Relaxed structures from a DFT study of the reaction SiCl3* + H* → SiCl2* + HCl(g) (elimination from an adsorbed fragment; the group's Cl leaves with the other site's H) at two neighbouring atoms of a step's edge (Si-SiCl3 and Si-H) on otherwise H-covered Si(001)-2×1 with unrebonded SB steps

They can include metastable forms and reference structures, such as a clean host or a free molecule. Learned potentials proposed many of the starting structures, and made any amorphous part.

A slab (Cl3H99Si205), relaxed in r2SCAN+rVV10 with the first 128 atoms held:
307
Lattice="15.3748 0 0 0 30.7495 0 0 0 25" pbc="T T F"
H 1.922 0.789 6
H 5.766 0.789 6
H 9.609 0.789 6
H 13.453 0.789 6
H 1.922 3.055 6
H 5.766 3.055 6
H 9.609 3.055 6
H 13.453 3.055 6
H 1.922 4.633 6
H 5.766 4.633 6
H 9.609 4.633 6
H 13.453 4.633 6
H 1.922 6.899 6
H 5.766 6.899 6
H 9.609 6.899 6
H 13.453 6.899 6
H 1.922 8.476 6
H 5.766 8.476 6
H 9.609 8.476 6
H 13.453 8.476 6
H 1.922 10.742 6
H 5.766 10.742 6
H 9.609 10.742 6
H 13.453 10.742 6
H 1.922 12.32 6
H 5.766 12.32 6
H 9.609 12.32 6
H 13.453 12.32 6
H 1.922 14.586 6
H 5.766 14.586 6
H 9.609 14.586 6
H 13.453 14.586 6
H 1.922 16.164 6
H 5.766 16.164 6
H 9.609 16.164 6
H 13.453 16.164 6
H 1.922 18.43 6
H 5.766 18.43 6
H 9.609 18.43 6
H 13.453 18.43 6
H 1.922 20.007 6
H 5.766 20.007 6
H 9.609 20.007 6
H 13.453 20.007 6
H 1.922 22.273 6
H 5.766 22.273 6
H 9.609 22.273 6
H 13.453 22.273 6
H 1.922 23.851 6
H 5.766 23.851 6
H 9.609 23.851 6
H 13.453 23.851 6
H 1.922 26.117 6
H 5.766 26.117 6
H 9.609 26.117 6
H 13.453 26.117 6
H 1.922 27.695 6
H 5.766 27.695 6
H 9.609 27.695 6
H 13.453 27.695 6
H 1.922 29.961 6
H 5.766 29.961 6
H 9.609 29.961 6
H 13.453 29.961 6
Si 1.922 1.922 6.968
Si 5.766 1.922 6.968
Si 9.609 1.922 6.968
Si 13.453 1.922 6.968
Si 1.922 5.766 6.968
Si 5.766 5.766 6.968
Si 9.609 5.766 6.968
Si 13.453 5.766 6.968
Si 1.922 9.609 6.968
Si 5.766 9.609 6.968
Si 9.609 9.609 6.968
Si 13.453 9.609 6.968
Si 1.922 13.453 6.968
Si 5.766 13.453 6.968
Si 9.609 13.453 6.968
Si 13.453 13.453 6.968
Si 1.922 17.297 6.968
Si 5.766 17.297 6.968
Si 9.609 17.297 6.968
Si 13.453 17.297 6.968
Si 1.922 21.14 6.968
Si 5.766 21.14 6.968
Si 9.609 21.14 6.968
Si 13.453 21.14 6.968
Si 1.922 24.984 6.968
Si 5.766 24.984 6.968
Si 9.609 24.984 6.968
Si 13.453 24.984 6.968
Si 1.922 28.828 6.968
Si 5.766 28.828 6.968
Si 9.609 28.828 6.968
Si 13.453 28.828 6.968
Si 0 1.922 8.327
Si 3.844 1.922 8.327
Si 7.687 1.922 8.327
Si 11.531 1.922 8.327
Si 0 5.766 8.327
Si 3.844 5.766 8.327
Si 7.687 5.766 8.327
Si 11.531 5.766 8.327
Si 0 9.609 8.327
Si 3.844 9.609 8.327
Si 7.687 9.609 8.327
Si 11.531 9.609 8.327
Si 0 13.453 8.327
Si 3.844 13.453 8.327
Si 7.687 13.453 8.327
Si 11.531 13.453 8.327
Si 0 17.297 8.327
Si 3.844 17.297 8.327
Si 7.687 17.297 8.327
Si 11.531 17.297 8.327
Si 0 21.14 8.327
Si 3.844 21.14 8.327
Si 7.687 21.14 8.327
Si 11.531 21.14 8.327
Si 0 24.984 8.327
Si 3.844 24.984 8.327
Si 7.687 24.984 8.327
Si 11.531 24.984 8.327
Si 0 28.828 8.327
Si 3.844 28.828 8.327
Si 7.687 28.828 8.327
Si 11.531 28.828 8.327
Si 0 0.001 9.624
Si 3.844 0.001 9.624
Si 7.688 0.001 9.624
Si 11.532 0.001 9.624
Si -0.001 7.685 9.621
Si 3.843 7.685 9.622
Si 7.687 7.685 9.625
Si 11.536 7.684 9.619
Si 0 3.842 9.742
Si 3.837 3.839 9.738
Si 7.689 3.84 9.741
Si 11.536 3.84 9.738
Si 3.869 11.515 9.727
Si 7.668 11.514 9.728
Si 11.535 11.518 9.729
Si 15.355 11.513 9.716
Si 3.866 15.369 9.69
Si 7.668 15.366 9.699
Si 11.535 15.364 9.699
Si 15.351 15.375 9.68
Si 3.876 19.222 9.678
Si 7.654 19.221 9.678
Si 11.576 19.224 9.672
Si 15.346 19.221 9.68
Si 3.864 23.066 9.685
Si 7.668 23.066 9.685
Si 11.554 23.067 9.684
Si 15.357 23.066 9.685
Si 3.861 26.924 9.713
Si 7.67 26.924 9.713
Si 11.549 26.924 9.713
Si 15.359 26.924 9.713
Si 1.922 0.019 10.932
Si 5.765 0.002 10.931
Si 9.61 0.016 10.932
Si 13.453 0.006 10.932
Si 1.919 7.663 10.926
Si 5.762 7.674 10.931
Si 9.617 7.652 10.921
Si 13.454 7.681 10.931
Si 9.621 19.236 10.93
Si 1.916 15.338 10.985
Si 9.596 15.299 11.038
Si 1.925 19.223 10.954
Si 1.923 23.112 10.993
Si 9.612 23.116 10.989
Si 9.61 26.997 11.048
Si 1.919 3.838 11.149
Si 5.759 3.826 11.134
Si 9.618 3.826 11.137
Si 13.455 3.841 11.148
Si 1.92 11.444 11.054
Si 9.595 11.438 11.089
Si 13.448 11.521 11.144
Si 5.766 15.375 11.118
Si 13.451 15.397 11.092
Si 5.762 19.228 11.117
Si 13.46 19.231 11.118
Si 5.766 23.056 11.097
Si 13.456 23.058 11.097
Si 5.765 26.921 11.138
Si 13.455 26.923 11.138
Si 1.923 26.995 11.051
Si 5.774 11.509 11.176
Si 9.632 17.31 12.235
Si 1.904 13.397 12.318
Si 1.926 17.291 12.268
Si 1.924 21.155 12.268
Si 9.614 21.161 12.261
Si 1.924 25.057 12.333
Si 9.612 25.06 12.328
Si 1.921 1.829 12.416
Si 5.765 1.82 12.408
Si 9.611 1.825 12.414
Si 13.453 1.825 12.411
Si 1.917 5.85 12.407
Si 5.753 5.835 12.385
Si 9.625 5.829 12.39
Si 13.456 5.858 12.406
Si 1.92 9.482 12.393
Si 5.769 9.476 12.434
Si 9.612 9.458 12.402
Si 13.452 9.5 12.408
Si 9.587 13.349 12.437
Si 1.922 28.949 12.4
Si 5.766 28.933 12.408
Si 9.61 28.947 12.401
Si 13.454 28.936 12.407
Si 13.45 13.498 12.486
Si 5.758 17.308 12.51
Si 13.463 17.311 12.509
Si 5.767 21.151 12.519
Si 13.458 21.153 12.519
Si 5.767 24.961 12.494
Si 13.456 24.962 12.493
Si 5.752 13.477 12.551
Si -0.001 1.21 13.629
Si 3.844 1.209 13.627
Si 7.687 1.21 13.626
Si 11.533 1.209 13.629
Si 7.689 6.397 13.584
Si 0 6.474 13.626
Si 3.842 6.452 13.617
Si 11.533 6.461 13.622
Si 7.701 8.786 13.598
Si 0.001 8.886 13.622
Si 3.83 8.859 13.623
Si 11.536 8.872 13.626
Si 0.001 29.548 13.624
Si 3.843 29.547 13.624
Si 7.688 29.548 13.624
Si 11.532 29.548 13.624
Si 11.434 17.335 13.74
Si 7.813 17.397 13.693
Si 0.063 13.493 13.763
Si 3.729 13.488 13.774
Si 11.488 13.505 13.8
Si 0.113 17.308 13.757
Si 3.735 17.303 13.766
Si 0.114 21.147 13.76
Si 3.735 21.146 13.761
Si 7.802 21.181 13.753
Si 11.425 21.162 13.755
Si 0.073 24.963 13.767
Si 3.775 24.962 13.767
Si 7.761 24.984 13.763
Si 11.463 24.973 13.763
Si 7.722 13.58 13.897
H 0.081 12.271 14.628
H 3.64 12.267 14.628
H 0.091 26.181 14.637
H 3.758 26.181 14.637
H 7.777 26.214 14.615
H 11.446 26.195 14.627
H 11.558 12.314 14.698
H 3.85 1.739 15.023
H 7.684 1.741 15.021
H 11.534 1.739 15.025
H 15.373 1.738 15.026
H 3.846 5.919 15.012
H 7.686 5.881 14.985
H 11.533 5.927 15.016
H 15.373 5.944 15.021
H 7.758 9.181 15.022
H 0.012 9.416 15.017
H 3.771 9.36 15.025
H 11.539 9.393 15.023
Si 0.705 15.398 14.997
Si 3.115 15.398 15.005
Si 10.841 15.44 14.989
Si 8.438 15.559 14.966
Si 0.72 19.227 14.978
Si 3.127 19.226 14.98
Si 10.819 19.246 14.972
Si 8.414 19.271 14.965
Si 0.719 23.057 14.996
Si 3.13 23.056 14.996
Si 8.408 23.084 14.994
Si 10.818 23.07 14.994
H 0.008 29.018 15.019
H 3.835 29.018 15.019
H 7.695 29.021 15.02
H 11.525 29.018 15.019
Cl 5.936 11.022 15.854
Si 7.578 12.25 15.851
Cl 9.293 11.176 16.182
H 7.914 15.7 16.348
H 0.161 15.418 16.386
H 3.655 15.408 16.396
H 11.358 15.478 16.388
H 0.181 19.223 16.37
H 3.663 19.226 16.373
H 7.861 19.224 16.351
H 11.357 19.234 16.364
H 0.183 23.036 16.389
H 3.667 23.036 16.389
H 7.869 23.049 16.385
H 11.356 23.045 16.386
Cl 7.313 13.353 17.563

A slab (Cl2H98Si205), relaxed in r2SCAN+rVV10 with the first 128 atoms held:
305
Lattice="15.3748 0 0 0 30.7495 0 0 0 25" pbc="T T F"
H 1.922 0.789 6
H 5.766 0.789 6
H 9.609 0.789 6
H 13.453 0.789 6
H 1.922 3.055 6
H 5.766 3.055 6
H 9.609 3.055 6
H 13.453 3.055 6
H 1.922 4.633 6
H 5.766 4.633 6
H 9.609 4.633 6
H 13.453 4.633 6
H 1.922 6.899 6
H 5.766 6.899 6
H 9.609 6.899 6
H 13.453 6.899 6
H 1.922 8.476 6
H 5.766 8.476 6
H 9.609 8.476 6
H 13.453 8.476 6
H 1.922 10.742 6
H 5.766 10.742 6
H 9.609 10.742 6
H 13.453 10.742 6
H 1.922 12.32 6
H 5.766 12.32 6
H 9.609 12.32 6
H 13.453 12.32 6
H 1.922 14.586 6
H 5.766 14.586 6
H 9.609 14.586 6
H 13.453 14.586 6
H 1.922 16.164 6
H 5.766 16.164 6
H 9.609 16.164 6
H 13.453 16.164 6
H 1.922 18.43 6
H 5.766 18.43 6
H 9.609 18.43 6
H 13.453 18.43 6
H 1.922 20.007 6
H 5.766 20.007 6
H 9.609 20.007 6
H 13.453 20.007 6
H 1.922 22.273 6
H 5.766 22.273 6
H 9.609 22.273 6
H 13.453 22.273 6
H 1.922 23.851 6
H 5.766 23.851 6
H 9.609 23.851 6
H 13.453 23.851 6
H 1.922 26.117 6
H 5.766 26.117 6
H 9.609 26.117 6
H 13.453 26.117 6
H 1.922 27.695 6
H 5.766 27.695 6
H 9.609 27.695 6
H 13.453 27.695 6
H 1.922 29.961 6
H 5.766 29.961 6
H 9.609 29.961 6
H 13.453 29.961 6
Si 1.922 1.922 6.968
Si 5.766 1.922 6.968
Si 9.609 1.922 6.968
Si 13.453 1.922 6.968
Si 1.922 5.766 6.968
Si 5.766 5.766 6.968
Si 9.609 5.766 6.968
Si 13.453 5.766 6.968
Si 1.922 9.609 6.968
Si 5.766 9.609 6.968
Si 9.609 9.609 6.968
Si 13.453 9.609 6.968
Si 1.922 13.453 6.968
Si 5.766 13.453 6.968
Si 9.609 13.453 6.968
Si 13.453 13.453 6.968
Si 1.922 17.297 6.968
Si 5.766 17.297 6.968
Si 9.609 17.297 6.968
Si 13.453 17.297 6.968
Si 1.922 21.14 6.968
Si 5.766 21.14 6.968
Si 9.609 21.14 6.968
Si 13.453 21.14 6.968
Si 1.922 24.984 6.968
Si 5.766 24.984 6.968
Si 9.609 24.984 6.968
Si 13.453 24.984 6.968
Si 1.922 28.828 6.968
Si 5.766 28.828 6.968
Si 9.609 28.828 6.968
Si 13.453 28.828 6.968
Si 0 1.922 8.327
Si 3.844 1.922 8.327
Si 7.687 1.922 8.327
Si 11.531 1.922 8.327
Si 0 5.766 8.327
Si 3.844 5.766 8.327
Si 7.687 5.766 8.327
Si 11.531 5.766 8.327
Si 0 9.609 8.327
Si 3.844 9.609 8.327
Si 7.687 9.609 8.327
Si 11.531 9.609 8.327
Si 0 13.453 8.327
Si 3.844 13.453 8.327
Si 7.687 13.453 8.327
Si 11.531 13.453 8.327
Si 0 17.297 8.327
Si 3.844 17.297 8.327
Si 7.687 17.297 8.327
Si 11.531 17.297 8.327
Si 0 21.14 8.327
Si 3.844 21.14 8.327
Si 7.687 21.14 8.327
Si 11.531 21.14 8.327
Si 0 24.984 8.327
Si 3.844 24.984 8.327
Si 7.687 24.984 8.327
Si 11.531 24.984 8.327
Si 0 28.828 8.327
Si 3.844 28.828 8.327
Si 7.687 28.828 8.327
Si 11.531 28.828 8.327
Si 0 0.002 9.624
Si 3.844 0.002 9.624
Si 7.688 0.001 9.624
Si 11.531 0.001 9.624
Si 0.003 7.685 9.623
Si 3.849 7.688 9.628
Si 7.689 7.688 9.631
Si 11.53 7.688 9.627
Si 0.002 3.843 9.744
Si 3.841 3.842 9.743
Si 7.689 3.843 9.745
Si 11.534 3.842 9.743
Si 3.86 11.511 9.716
Si 7.672 11.511 9.72
Si 11.547 11.511 9.717
Si 15.358 11.513 9.714
Si 3.858 15.374 9.681
Si 7.662 15.373 9.681
Si 11.555 15.372 9.684
Si 15.353 15.374 9.68
Si 3.878 19.218 9.683
Si 7.654 19.217 9.684
Si 11.564 19.217 9.684
Si 15.339 19.218 9.683
Si 3.864 23.065 9.687
Si 7.667 23.065 9.687
Si 11.551 23.065 9.687
Si 15.355 23.065 9.687
Si 3.861 26.923 9.715
Si 7.67 26.923 9.715
Si 11.548 26.923 9.715
Si 15.358 26.923 9.714
Si 1.922 0.02 10.932
Si 5.766 0.005 10.932
Si 9.61 0.018 10.932
Si 13.453 0.005 10.932
Si 1.924 7.666 10.931
Si 5.77 7.684 10.946
Si 9.61 7.666 10.943
Si 13.456 7.676 10.929
Si 1.916 15.334 10.986
Si 9.609 15.336 10.978
Si 1.921 19.219 10.954
Si 9.609 19.214 10.958
Si 1.922 23.109 10.995
Si 9.609 23.108 10.994
Si 5.763 3.838 11.145
Si 9.614 3.836 11.147
Si 13.455 3.84 11.149
Si 1.921 11.445 11.053
Si 9.611 11.438 11.062
Si 5.765 11.512 11.147
Si 13.453 11.514 11.14
Si 5.757 15.394 11.091
Si 13.455 15.385 11.098
Si 5.766 19.218 11.127
Si 13.451 19.215 11.128
Si 13.453 23.05 11.1
Si 5.765 23.051 11.1
Si 5.765 26.918 11.14
Si 13.453 26.918 11.14
Si 1.922 26.993 11.052
Si 9.609 26.993 11.052
Si 1.922 3.842 11.152
Si 1.915 13.393 12.322
Si 9.623 13.393 12.318
Si 1.92 17.287 12.268
Si 9.609 17.279 12.273
Si 9.609 21.149 12.269
Si 1.921 21.15 12.268
Si 1.922 25.054 12.335
Si 9.609 25.053 12.334
Si 1.922 1.83 12.416
Si 5.765 1.824 12.411
Si 9.61 1.828 12.415
Si 13.453 1.823 12.411
Si 9.618 5.846 12.411
Si 1.923 5.854 12.414
Si 5.762 5.854 12.408
Si 13.457 5.857 12.408
Si 1.922 9.486 12.398
Si 5.755 9.503 12.439
Si 9.632 9.486 12.426
Si 13.46 9.496 12.402
Si 1.922 28.949 12.399
Si 5.766 28.934 12.408
Si 9.609 28.948 12.4
Si 13.453 28.933 12.408
Si 5.745 13.488 12.477
Si 13.456 13.475 12.495
Si 5.763 17.293 12.525
Si 13.45 17.289 12.526
Si 5.765 21.142 12.523
Si 13.452 21.141 12.522
Si 5.765 24.955 12.496
Si 13.453 24.954 12.496
Si 0 1.209 13.629
Si 3.845 1.209 13.629
Si 7.687 1.21 13.628
Si 11.532 1.209 13.628
Si 0.001 6.474 13.627
Si 3.844 6.47 13.632
Si 7.69 6.463 13.6
Si 11.538 6.466 13.629
Si 0.003 8.885 13.623
Si 3.829 8.881 13.642
Si 11.556 8.877 13.639
Si 0.001 29.547 13.624
Si 3.843 29.547 13.624
Si 7.688 29.548 13.624
Si 11.531 29.547 13.624
Si 7.696 8.935 13.666
Si 7.752 13.514 13.718
Si 11.462 13.525 13.735
Si 0.072 13.479 13.768
Si 3.757 13.479 13.761
Si 0.11 17.295 13.763
Si 3.73 17.293 13.763
Si 7.797 17.29 13.766
Si 11.418 17.293 13.769
Si 0.11 21.138 13.762
Si 3.732 21.138 13.762
Si 7.798 21.137 13.762
Si 11.42 21.141 13.761
Si 0.071 24.956 13.769
Si 3.772 24.956 13.769
Si 7.758 24.955 13.769
Si 11.46 24.958 13.768
H 3.703 12.248 14.605
H 0.1 12.258 14.633
H 0.087 26.173 14.64
H 3.756 26.172 14.641
H 7.775 26.172 14.64
H 11.443 26.176 14.638
Si 7.763 11.469 14.859
H 3.848 1.738 15.025
H 7.684 1.739 15.024
H 11.534 1.738 15.025
H 15.371 1.738 15.025
H -0.001 5.944 15.023
H 3.845 5.934 15.025
H 11.542 5.932 15.023
H 7.688 5.956 15.005
H 0.007 9.417 15.017
H 3.804 9.407 15.036
H 11.575 9.398 15.034
Si 0.714 15.385 14.999
Si 3.125 15.383 14.999
Si 8.408 15.379 15.007
Si 10.813 15.377 15.01
Si 0.717 19.217 14.98
Si 3.124 19.216 14.979
Si 8.406 19.216 14.98
Si 10.812 19.221 14.98
Si 0.716 23.048 14.996
Si 3.127 23.048 14.997
Si 8.403 23.048 14.997
Si 10.814 23.051 14.997
H 0.008 29.017 15.019
H 3.836 29.018 15.019
H 7.695 29.018 15.019
H 11.524 29.017 15.019
H 7.709 9.03 15.167
Cl 6.141 11.397 16.149
Cl 9.453 11.38 16.061
H 0.175 15.404 16.39
H 3.666 15.398 16.39
H 7.849 15.366 16.39
H 11.352 15.397 16.401
H 0.181 19.218 16.373
H 3.661 19.217 16.372
H 7.868 19.217 16.373
H 11.348 19.222 16.374
H 0.18 23.03 16.389
H 3.663 23.03 16.389
H 7.867 23.03 16.389
H 11.351 23.031 16.389
